Sb in place of one Ti atom 4.2 Å below the TiN(100) surface | rev-vdW-DF2 (remark: this method missed its lab check on pure metals) | substitution energy of Sb for Ti (Sb referenced to gas-phase SbH3 minus 3/2 H2, Ti to solid Ti): 6.74 eV
pristine Mo(110) slab, band of the antisymmetric deformation of CH3 bonded to N (the lower in wavenumber of 2 such; 2 modes per cell) at the reacting site before the step NMe2* → NMe* + CH3* (earlier: NMe2 is adsorbed alone), 1.1 nm² cell | r2SCAN+rVV10 (remark: such values missed their lab check in r2SCAN+rVV10) | harmonic vibrational frequency (intensity-weighted average): 1382 cm⁻¹ | harmonic frequency ω of the deuterated analog (D for H): 990 cm⁻¹
Co atom dissolved interstitially in amorphous Ge2As3Se5, charge +2, Fermi level at mid-gap, mean over cells' lowest sites | HSE06 on r2SCAN geometries (remark: not checked against measurements; a learned potential made the glass; the guest binds to a flaw of the glass in some cells) | solution energy relative to a free cobalt atom: -2.77 eV
Zr adatom on Pd(111) | transition-state theory on r2SCAN+rVV10 with PBEsol's prefactor (remark: this method missed its lab check on barriers; the program warned about an electronic state; the slab's magnetism may be an artefact; only a scale, as the barrier is under 3 kT) | jump rate per path along the easiest diffusion direction at 250 °C: 2e+11 s⁻¹ | jump rate per path along the easiest diffusion direction at 400 °C: 3.6e+11 s⁻¹
slab model of the orthorhombic Pca21 ZrO2 (001) surface (free-standing, 6 cation layers), polar axis c, 1×2 cell, with 2 × (OH⁻ added on the positive face and H⁺ added on the negative face), doped with 1 La for Zr and 1 interstitial H per 53 Å² cell, dopants in the outermost cation layer at the polarization's negative face | r2SCAN+rVV10 (remark: not checked against measurements; sensitive to the arrangement of H; the k-mesh can miss a band edge) | IP of the P+ surface: 6.73 eV | ionisation energy at the polarisation's negative face: 5.44 eV | electron affinity (EA) on the face with positive polarisation charge: 2.64 eV | electron affinity (EA) on the face with negative polarisation charge: 1.35 eV | computed E_gap (counting any surface states): 4.09 eV
polar Pca2₁ HfO2 containing Gd on 6.25% of cation sites together with compensating O-site vacancies on 1.56% of O sites, (001) film at +1% biaxial strain, one quasi-random Hf30Gd2O63 cell, uniform polarization reversal through the tetragonal structure | r²SCAN (remark: not checked against measurements; the tetragonal structure is no minimum here, so the path may pass by others) | total energy change on polarization reversal with the dopant configuration frozen: 21.9 meV per formula unit | half of the polarisation reversal 2P_s along the c-axis: 43.7 μC/cm2
AlSb (F-43m) with Te on 3.12% of the Sb sites (5.4×10²⁰ cm⁻³), periodic array of neutral dopants, at the undoped r2SCAN+rVV10 lattice, no spin-orbit coupling | HSE06 on r2SCAN geometries (remark: not checked against measurements) | ΔE_VBM (doped minus undoped, host cores aligned): -0.054 eV | spectral weight retained by the valence band edge: 99 % | atom-projected weight of Te at the valence band edge EV: 1.4 % | change in CBM energy due to doping, with the host atom cores as reference: -0.062 eV | conduction-band-edge spectral weight after doping: 93 % | Te character of the CBM: 4.4 %
amorphous InGaZnO_x (In/Ga/Zn molar ratio 1/1/2), Zn atom (bonded to 4 O; 3.16 Å from the defect) at an O vacancy holding one H (charge +1; as H on metal; the missing O was bonded to 1 Ga and 3 Zn; nearest metals Zn at 1.8 Å, Zn at 1.8 Å, Zn at 2.2 Å, Ga at 2.7 Å and Zn at 3.3 Å) | HSE06 on r2SCAN geometries (remark: such values missed their lab check; a learned potential made the glass) | ⁶⁷Zn quadrupolar coupling constant C_Q: 21.7 MHz
hexagonal Ti2AlC (P6_3/mmc), vacancy-assisted iridium migration, on Al's site, paired with a vacancy of Al | optB86b-vdW on r2SCAN geometries (remark: the same calculation in r2SCAN missed its lab check; diffusion in real samples may be far faster) | activation energy for diffusion including the vacancy formation energy relative to bulk aluminum: 3.57 eV
ZnO, Pt_Zn defect, neutral, 2 unpaired electrons, Pt relaxed off the site, 1e20 defects/cm³ | PBEsol (partly with r2SCAN force constants) + T-matrix and Boltzmann transport (remark: the same calculation in r2SCAN missed its lab check; leaves out scattering by the defect's spin or reorientation; the longest shear waves are probably too slow; sensitive to a small gap between the defect's levels) | mode-averaged phonon-defect scattering rate at 0.5 THz with only the interatomic force constants (IFCs) perturbed: 0.33 ns⁻¹ | mode-averaged phonon-defect scattering rate at 1 THz with only the interatomic force constants (IFCs) perturbed: 11 ns⁻¹
zircon-type HfSiO4, Mn_Hf defect, charge +2, spin 5/2, about Cs symmetry, nucleus: O with 1 Si at 1.72 Å and 1 Mn at 2.07 Å, 2.07 Å from the atom with the most spin | r2SCAN on HSE06 geometries (remark: in a test radical the isotropic part was over 25% off the all-electron value) | isotropic ¹⁷O hyperfine constant A_iso: -32.7 MHz | anisotropic part b of the ¹⁷O hyperfine interaction (A∥ = a_iso + 2b): 10.0 MHz
cubic RuSi (Pm-3m), in shear on (112) along [-1-11], other stresses relaxed | r²SCAN | effective elastic constant of the slowest sound wave at shear strain γ = 10.5%: 70.0 GPa | effective elastic constant of the slowest sound wave at shear strain γ = 14%: 54.7 GPa
solid Mg(C9H15BN)2 (C9H15BN has SMILES CC1=CB(N(C)C)C=C(C)[CH-]1), molecular crystal, space group P21/c, 2 formula units per primitive cell | rev-vdW-DF2 (remark: this method missed its lab check on differences between like compounds) | vibrational zero-point energy of the vapour relative to the solid: -4.1 kJ/mol
tetragonal SrTiO3 (I4/mcm), Pt on Ti's site, net spin 1 μB at charge +1 and 0 μB at charge 0 | r²SCAN (remark: depends on the cell's size; may include a distortion of the host itself; from an extrapolated curve; such barriers missed their lab check, and real ones can be far lower) | ΔEb for e⁻ capture (Marcus), initial charge state +1: 0.77 eV | classical hole capture barrier at charge 0 from the configuration coordinate diagram: 0.08 eV | Marcus activation energy for hole capture by the defect in charge state 0: 0.08 eV
O-vacancy complex with 2 N in place of 2 neighboring O, near the interface between amorphous SiO2 and the amorphous InGaZnO4 beneath it, 0.3 Å into the amorphous SiO2 from interface 1 | r²SCAN (remark: one site in one model; shallow levels aren't counted; involves a charge at which two N have bonded as N2 or its anion; the defect moves or rebonds away from this site; includes a wider rearrangement of the stack) | equilibrium trap charge state with EF at Ev of a-InGaZnO4: 4 e | most stable charge state when EF lies at the CBM of a-InGaZnO4: 0.00 e
Ni in the Cu (fcc) Σ27 (115)[1-10] symmetric tilt grain boundary, 1.0 solute atoms per nm² | r²SCAN (remark: this method missed its lab check; may depend on the cell's size; the solute's site lies off the boundary plane) | ΔE_seg of the lowest-energy segregation site vs. the most stable bulk Cu site (negative = favourable): -0.03 eV
pristine amorphous HfO2 surface, etch step Br2(g) → Br (on 1 Hf and 1 O) + Br (on 1 Hf) (Br2 breaking its Br-Br bond), 1.19 nm² cell | r2SCAN+rVV10 (remark: one patch of a glass that a learned potential made) | Br-Br distance at the transition state, a bond that the reaction breaks: 3.21 Å | lower bound on the imaginary-mode wavenumber of the transition state: 66 cm⁻¹
amorphous InGaZnO_x (In/Ga/Zn molar ratio 1/3/6), 12 O atoms (those within 4 Å of the defect) at interstitial H (charge -1; as H on metal; nearest metals Zn at 1.6 Å, Zn at 1.7 Å, Zn at 2.9 Å, Zn at 3.1 Å and Zn at 3.2 Å) | r²SCAN (remark: not checked against measurements; a learned potential made the glass; usually not the lowest form at this charge; includes a lasting rearrangement of the glass; without the cell's charged background, about 0.2 eV higher per unit of positive charge) | initial-state contribution to the mean oxygen 1s binding-energy shift from the same atoms in the absence of the defect: -0.01 eV
diffusion of the interstitial O along the coincidence interface of Si-terminated NiSi2(111) with Ta-terminated WC-type TaN(0001), matched at 7:12 surface cells, rotated by 10.9°, TaN strained by -1% and -1% | RPBE (remark: the same calculation in r2SCAN missed its lab check; an idealized interface) | migration barrier Em, [-101] direction: 1.74 eV | migration barrier Em, [1-21] direction: 1.74 eV | lowest-direction migration energy relative to bulk: 0.91 eV | migration barrier in the easiest direction minus the bulk's, plus the segregation energy: -0.97 eV
3C-SiC (F-43m), Li_Si defect, charge -1, 2 unpaired electrons, no free-carrier scattering, 1e20 defects/cm³ | HSE06 (partly with r2SCAN force constants) + T-matrix and Boltzmann transport (remark: the same calculation in r2SCAN missed its lab check on dopants that give free carriers; the defect's scattering is probably a little low; leaves out scattering by the defect's spin or reorientation; may not be converged in the phonon mesh; rough, as its electronic state depends on the k-points) | lattice thermal conductivity (T = 300 K, boundary mean free path Λb = 20 nm): 29.6 W/m-K | lattice thermal conductivity (T = 300 K, boundary mean free path Λb = 100 nm): 63.6 W/m-K | lattice thermal conductivity (T = 300 K, boundary mean free path Λb = 1000 nm): 114 W/m-K
non-crystalline ZrO2, reaction Zr-O + H2S → Zr-SH + H-O of one molecule with one Zr-O bond, at one 1.96 Å bond picked for a low product, with the attacked Zr bonded to 6 O, and the leaving O to 2 Zr at an angle of 146° to the bond | r2SCAN on r2SCAN+rVV10 geometries (remark: the same calculation in r2SCAN+rVV10 missed its lab check on reaction energies; a learned potential made the glass; other bonds change too; the search is unsure in glasses with a metal) | reaction energy relative to the gas-phase molecule and the pristine glass (negative = exothermic): 0.73 eV
N dangling bond (backed by two Si) with S in place of the N near the interface of SiO2 on Si3N4, 4.4 Å into the amorphous Si3N4 from interface 1 | r²SCAN (remark: one site in one model; not checked against measurements) | passivation reaction energy (negative if exothermic) exchanging atoms with orthorhombic S8 and N2 molecules (Fermi level at mid-gap of amorphous Si3N4): -0.31 eV
the reaction Si3H8* → SiH3SiH2SiH2* + H* on Si-terminated TaSi2(10-12) precovered with 3.9 N(CH3)2 per nm², 1.53 nm² cell | harmonic transition-state theory on r2SCAN+rVV10//rev-vdW-DF2 (remark: the same calculation in rev-vdW-DF2 missed its lab check on clean surfaces' barriers; an adsorbed state may be short-lived; it may split as it lands; the surface itself rearranges; the layer rearranges into a higher form than its reference, and a lower one may exist) | log10 of the forward rate coefficient in s⁻¹ at 200 °C: 7.9 | log10 of the forward rate coefficient in s⁻¹ at 300 °C: 8.2 | log10 of the forward rate coefficient in s⁻¹ at 400 °C: 8.4
rhombohedral perovskite LaAlO3, Nb_Al defect | r2SCAN with HSE06 band edges (remark: less sure for a partly filled d or f shell; r2SCAN misplaces the host's 4f levels; the host's gap may be too narrow) | (2+/+) double donor level above the valence band: 4.02 eV | (2+/+) double donor level below the conduction band: 1.30 eV | (+/0) donor level above the valence band: 4.51 eV | (+/0) donor level below the conduction band: 0.81 eV | (0/-) acceptor level above the valence band: 4.94 eV | (0/-) acceptor level below the conduction band: 0.38 eV
reaction Ir(MeCp)(chd)* + H* → Ir(chd)* + MeCpH* on Ir(100), MeCpH: 1-methylcyclopentadiene, chd: 1,3-cyclohexadiene | harmonic transition-state theory on rev-vdW-DF2 (remark: this method missed its lab check on barriers; the saddle is only one stage's, and another may be higher; the barrier may be far too high, as the path may not begin at the reactant's lowest pose; DFT didn't follow the whole path) | base-10 logarithm of the per-site reverse rate constant in s⁻¹ at 300 °C and unit coverages: -1.1
aqueous cleavage of the Si-C bond of SiF3-C2H5 (a cluster model of a low-k film, as made or after a plasma) by water, 3 further explicit waters, in pure water, associative path | DLPNO-CCSD(T)/CBS//B3LYP-D4 plus ωB97M-V/SMD solvation (remark: this method missed its lab check; the change with temperature is unreliable) | log10 of the per-bond transition state theory rate in s⁻¹ at 80 °C in pure H2O: -12.4 | log10 of the per-bond transition state theory rate in s⁻¹ at 160 °C in pure H2O: -9.3
short-circuited Ta(110)/Hf0.5Zr0.5O2(001)/Ta(110) capacitor with a polar Pca2_1 film, 8 cation planes thick, ordered alloy, bcc Ta strained to fit the film, abrupt single-domain model, polarization counted from cubic fluorite | LDA on r2SCAN+rVV10 geometries (remark: not checked against measurements) | out-of-plane E-field in the film (negative if depolarizing): 3.1 MV/cm
Sn atom dissolved interstitially in amorphous Ta39Al14N47, relaxed from the largest voids, mean over sites | r²SCAN (remark: a learned potential made the glass) | q_Bader(Sn) at the energy minimum: -0.44 e | Bader volume of Sn at its equilibrium site: 24.3 Å³ | local moment on the Sn atom at its resting site: 0 Bohr magnetons | equilibrium distance between Sn and the closest atom: 2.44 Å
cubic MgZn7Se8 (F-43m), As_i defect, an ordered alloy | r2SCAN with HSE06 band edges (remark: a lower state may be missing) | ZPL energy for hole capture by the 0 charge state: 1.42 eV | E_rel (h⁺ capture at q = 0): 0.83 eV
amorphous InGaZnO4, O atom (bonded to 1 In and 2 Ga; 3.14 Å from the defect) at an O vacancy holding one H (charge -1; as H on metal; the missing O was bonded to 1 In, 2 Ga and 1 Zn; nearest metals Zn at 1.9 Å, Ga at 1.9 Å, In at 2.5 Å, Ga at 2.9 Å and Ga at 3.1 Å) | r²SCAN (remark: such values missed their lab check; a learned potential made the glass; it may ionize in a larger cell; metals trap two of the electrons, and in HSE06 such forms are almost never as stable as charge +1; includes a lasting rearrangement of the glass) | ¹⁷O C_Q: 5.73 MHz | EFG asymmetry parameter η: 0.56
CH3 adsorbed on Si-terminated tetragonal MoSi2(112) precovered with 6.5 CH3 per nm², 1.24 nm² cell | rev-vdW-DF2 (remark: the surface itself rearranges; the layer rearranges into a higher form than its reference, and a lower one may exist; the layer has a lower arrangement that the search missed; may include a further rebuilding of the surface) | minimum adsorbate–surface C–Si distance: 1.92 Å | internal C-H bond length of the adsorbate: 1.10 Å
O2 on clean sphalerite-structure ZnS(110), coverage 0.82 per nm², intact | ωB97M-V//r2SCAN+rVV10 (remark: the same calculation in r2SCAN+rVV10 missed its lab check) | adsorption energy (negative if bound): -0.17 eV